Computed values

- Ca2ZrO4 (Pbam), interstitial H: the study of a defect (r²SCAN, against HSE06's band edges) ΔE_f of the defect at midgap under optimal growth conditions for its formation 0.94 eV
- hexagonal Ni3SiZr2 (P63/mmc, #194), (0001) face, no spin: GGA-PBEsol surface energy γ 2.15 J/m^2
- monoclinic C16GeHf7N32 (C2, #5): r²SCANh computed E_g 3.39 eV
- tetragonal Ta5W3 (P4/mmm, #123): r²SCAN volume 17.1 A^3/atom
- orthorhombic CeP2Tc4 (Cmmm, #65): r²SCAN E_form -0.80 eV/atom
- hexagonal InSeY2 (P63/mmc, #194): r²SCAN+rVV10 magnetization M 0.00 μB per atom
- MoB3 (R-3m): r²SCAN shear modulus 234 GPa, tensile modulus 548 GPa
- monoclinic Bi2In3O8 (C2/m, #12): r²SCAN computed E_g 0.00 eV
- triclinic O32VZr15 (P1, #1), (012) face: r²SCAN (remark: may be polar) surface energy γ 1.22 J/m^2
- cubic Pd2SnY (Fm-3m, #225), (111) face: r²SCAN surface energy γ 1.25 J/m^2
- 8H-silicon carbide: G₀W₀@r²SCAN computed E_g^dir (G0W0+SOC) 4.21 eV, computed direct QP gap minus fundamental QP gap (G_0W_0, SOC included) 1.19 eV
- cubic Mo24Si7Zn (Im-3, #204): r²SCAN shear modulus 141 GPa, tensile modulus 359 GPa
- orthorhombic Ag2S3Si (Cmc21, #36): DD-RSH-CAM with spin-orbit coupling computed DD-RSH-CAM minimum direct gap minus fundamental gap 0.45 eV
- monoclinic barium tetragermanate (C2, #5): HSE magnetization M 0.00 μB per atom
- NiSnF4 (P-1): r²SCAN+U theoretical density 5.24 g/cc, E_compound − E_competing phases 22 meV atom⁻¹
- tetragonal B2Fe4MnP (I4/mcm, #140): r²SCAN minimum swap energy ΔE_swap over pairs of unlike atoms -0.15 eV
- ZrTa2C (Cmmm), interstitial He: r²SCAN interstitial helium binding energy -2.59 eV, excess volume of the cell with one added He atom over the pristine cell 3.2 Å³, net cell magnetic moment change ΔM for one added He atom 0.00 μB
- orthorhombic Au3Ba8IrO16Sr2 (Pmm2, #25): r²SCAN (remark: the magnetic order is undecided) magnetization M 0.07 μB per atom
- monoclinic AsS4Sc5 (C2/m, #12): r²SCAN+rVV10 magnetization M 0.00 μB per atom
- rhombohedral GST-427 (R-3m, #166): r²SCAN+rVV10 E_form -0.06 eV/atom; vs experiment: formation enthalpy = -134.9 kJ/mol (layered tetradymite-like, 298 K, silver-saturated, extrapolated from 455-505 K, EMF of galvanic cells)
- cobalt blue (CoAl2O4), neutral O vacancy: r²SCAN change in total supercell magnetisation on introducing a vacancy 0.00 μB
- CdAlAsSe (R3m): r²SCAN volume 25.3 A^3/atom
- rhombohedral Al2CuYb (R-3m, #166): r²SCAN E_form -0.43 eV/atom
- rhombohedral Ca3Cl8In2 (R-3m, #166): r²SCAN+U, scaled to measurement photoluminescence (PL) emission energy of divalent manganese from r2SCAN with a Hubbard U correction 1.98 eV